Simulation summary

The (110) surface of UAu2Al2 (space group Cmme) (4.3 Å film) was studied in rVV10 (remark: not the ground state), where its calculated electronic band gap equals 0.0 eV. The (11-20) surface of BaPdAs (space group P-6m2) (4.3 Å film) was studied in r2SCAN+SOC, where its calculated electronic band gap equals 0.0 eV.